MoSSe homobilayer with atomic sequence Se-Mo-S-S-Mo-Se from the bottom, stacked midway between AbA BcB and AbA CaC, under a vertical pressure of 2 GPa, sites lettered from the bottom, anions in capitals by r²SCAN+rVV10 (remark: not checked against measurements) → energy (enthalpy) relative to AbA BcB stacking 27.50 meV per unit cell, interlayer spacing between the facing atomic planes 2.962 Å
a bilayer of WSSe (Se-W-S from the bottom) on WSSe (S-W-Se from the bottom) in AbA AbA stacking, under a vertical pressure of 2 GPa, sites lettered from the bottom, anions in capitals by DFT (LDA) (remark: not checked against measurements) → energy (enthalpy) relative to AbA BcB stacking 130.91 meV per unit cell, interlayer spacing between the facing atomic planes 3.545 Å